PET-OMat-S (machine-learned potential) run on C4Hf2MoZr [C2/m, no. 12], (010)-oriented surface, 4.9 Å thin film finished: surface energy = 3.0 J/m2
optB88-vdW run on Heusler AlRu2Ti [Fm-3m, no. 225], (110)-oriented surface, 4.3 Å thin film finished: density of states within about 0.2 eV of the Fermi level = 1.095 states/eV per atom